Simulation summary

Within DFT (PBEsol), SiSn in F-43m (+1.5% biaxial strain in the (111) plane, other dimensions held) is found to have a frequency of the lowest Γ-point optical mode (negative values denote imaginary frequencies) of 332.1 cm⁻¹.